EtSH adsorbed on bare Rh(111), coverage 1.01 per nm², intact
functional: r2SCAN+rVV10
remark: at best metastable, as a reacted form is lower in r2SCAN+rVV10
shortest bond length between an S atom of the adsorbate and an Rh atom of the surface: 2.23 Å
largest Δr(S–H) upon adsorption: 0.019 Å
largest Δr(S–C) upon adsorption: 0.015 Å